1. Mn1 Ni3 Zn2 (space group P-3m1): HSE06 hybrid DFT DOS near E$_{F}$ (about ±0.4 eV) 0.203 states/eV per atom, spin polarization near E$_{F}$ 15.05 %, maximum spin magnetic moment on a single atom 3.968 μ_B
2. Nb4 Si3 Ta1 (space group C2/c), neutral Ta-on-Nb antisite defect, 32-atom simulation cell: r2SCAN+SOC DOS near E$_{F}$ (about ±0.4 eV) 0.504 states/eV per atom